MgGaBi (F-43m) was studied in GGA-PBEsol (remark: doubtful: the gap is so narrow that the bands may be inverted), where its effective mass of electrons equals 0.13 m₀.